Simulation summary

1. Al8SbAs7 [F-43m], W on Al's site, an ordered alloy, on the 16e site with 3 As + 1 Sb neighbours at a mean 2.49 Å: HSE emission FWHM at 300 K for hole capture in charge state 0 0.25 eV
2. adlayer of dmap on Al-terminated Ni2Al3(10-11), 1.93 nm² cell, dmap: 1-dimethylamino-2-propoxide: RPBE//rev-vdW-DF2 (remark: not checked against measurements) mean energy of formation per adspecies at a surface density of 0.5 nm⁻², relative to CH$_4$, H$_2$O, NH$_3$ and H$_2$ gases 4.25 eV, mean energy of formation per adspecies at a surface density of 1.0 nm⁻², relative to CH$_4$, H$_2$O, NH$_3$ and H$_2$ gases 4.36 eV, mean energy of formation per adspecies at a surface density of 1.6 nm⁻², relative to CH$_4$, H$_2$O, NH$_3$ and H$_2$ gases 4.45 eV, mean energy of formation per adspecies at a surface density of 2.1 nm⁻², relative to CH$_4$, H$_2$O, NH$_3$ and H$_2$ gases 4.52 eV, mean energy of formation per adspecies at a surface density of 2.6 nm⁻², relative to CH$_4$, H$_2$O, NH$_3$ and H$_2$ gases 4.88 eV, mean energy of formation per adspecies at a surface density of 4.1 nm⁻², relative to CH$_4$, H$_2$O, NH$_3$ and H$_2$ gases 5.48 eV
3. N(CH$_3$)$_2$ elimination from surface-bound Mo(N(CH$_3$)$_2$)4, giving adsorbed Mo(N(CH$_3$)$_2$)3 and adsorbed N(CH$_3$)$_2$, on Mo(321) with 7.2 C atoms/nm² preadsorbed, 1.67 nm² cell: optB88-vdW//rev-vdW-DF2 (remark: the same calculation in rev-vdW-DF2 missed its lab check on clean surfaces' barriers; the surface itself rearranges) reverse reaction barrier with respect to separately adsorbed products 2.89 eV, saddle-point energy with respect to the gaseous reactant -4.52 eV
4. Si(100)-(2×1) with the dangling bond of each dimer atom saturated by H, band of the C-C stretch of CH bonded to two C and Ru (mixed with the bend of CH bonded to two C and Ru; the higher in wavenumber of 2 such; 2 modes per cell) at the reacting site after the step Si-H* + RuCp2 → Si-Ru(C5H5)* + CpH, 1.2 nm² cell: rev-vdW-DF2 (remark: the product may have lower forms) average interatomic distance in the bonds that stretch 1.437 Å
5. InGaZnO$_4$ [No. 10], defect pair of a hydrogen interstitial defect and a nitrogen dopant on an oxygen site, with its cations ordered, on the O site with 2 Ga + 2 Zn neighbours at a mean 2.03 Å, net spin 1 μB at charge +1 and 0 μB at charge 0, in a metastable form at charge +1: HSE (remark: one charge is never the lowest (negative U); the pair isn't bound at some charges) configuration-coordinate difference ΔQ between the q = +1 and q = 0 equilibrium geometries 1.90 amu^½ Å, peak atomic displacement for the +1/0 charge-state pair 0.14 Å
6. wurtzite AlN, defect pair of a hydrogen interstitial defect and a beryllium dopant on an aluminum site, net spin 1 μB at charge -1 and 0 μB at charge -2: HSE (remark: one charge is never the lowest (negative U); the pair isn't bound at some charges; such values missed their lab check) E(q = -1, R$_{eq}$ of q = -2) − E(q = -1, R$_{eq}$ of q = -1) 1.24 eV, HR factor, q = -1, starting at the q = -2 geometry 18, ħΩ (charge -1, -1/-2 configuration coordinate) 65 meV, E(q = -2, R$_{eq}$ of q = -1) − E(q = -2, R$_{eq}$ of q = -2) 1.60 eV, HR factor, q = -2, starting at the q = -1 geometry 20, ħΩ (charge -2, -1/-2 configuration coordinate) 77 meV
7. single indium atom on the (100) face of copper: r2SCAN+rVV10 adatom–Cu bond length (shortest) at the lowest-barrier diffusion transition state 2.57 Å, adatom height at the transition state of the easiest hop, relative to the clean surface's outermost atom 2.19 Å, q$_{Bader}$ at the saddle point of the easiest hop 0.36 e, absolute value of the Hirshfeld-projected spin moment on the adatom, easiest-hop TS 0.00 μ_B
8. Sn monomer at a close-packed step on Au(100): GGA-PBEsol (remark: the same calculation in r2SCAN+rVV10 missed its lab check on metal adatoms) adsorption energy at the step foot, relative to the free atom (negative = bound) -4.596 eV